First-principles data

| crystal | space group | theory | lowest zone-center optical phonon frequency (negative if imaginary) [cm⁻¹] |
|---|---|---|---|
| GeSi4C5 | I-4m2 | GFN1-xTB (tight binding) | 162.3 |